With r2SCAN-D4//PBE0-D3(BJ), we obtain for the gas-phase reaction Nb(OiPr)5 + H2O → Nb(OH)(OiPr)4 + iPrOH (remark: not checked against measurements) a ΔrH(298 K) of 7.6 kJ/mol.
Calculations on the gas-phase ligand exchange HfCl4 + BH3 → HfHCl3 + BH2Cl with PBE0-D3(BJ)//ωB97X-D3(BJ) (remark: not checked against measurements) yield a reaction enthalpy ΔH_r (298 K) of 96.7 kJ/mol.